At the r²SCAN+rVV10 level, ZrO2 in the polar orthorhombic Pca2_1 structure with Y replacing 6.25% of the cations and O vacancies on 1.56% (compensating) and 3.12% (uncompensated) of the O sites (stress-free, one quasi-random Zr30Y2O61 cell, uniform polarization reversal with oxygen crossing the cation planes, through Pbcm) shows a volume per cation site at the transition state of 33.01 Å³ and a computed electronic band gap (at the transition state) of 0.68 eV.

At the r²SCAN+rVV10 level, antipolar orthorhombic (Pbca) HfO2 with Cd on 3.12% of the cation sites and compensating vacancies on 1.56% of the O sites (stress-free, one quasi-random Hf31CdO63 cell) shows a V/N_cation of 33.03 Å³.

At the r²SCAN+rVV10 level, Be-doped polar orthorhombic Hf0.5Zr0.5O2 (Pca2₁) with Be on 3.12% of cation sites and charge-compensating vacancies on 1.56% of O sites (stress-free, one quasi-random Zr16Hf15BeO63 cell, uniform polarization reversal through the tetragonal structure) shows a volume per cation site at the transition state of 33.57 Å³ and a computed electronic band gap (at the transition state) of 4.23 eV.

At the r²SCAN+rVV10 level, wurtzite-type AlN with beryllium substituted on 16.7% and tin on 16.7% of the cation sites (stress-free, one quasi-random Al32Be8Sn8N48 cell) shows a V/N_cation of 21.28 Å³, a c/a ratio of 1.605 and an average internal structural parameter u of 0.3809.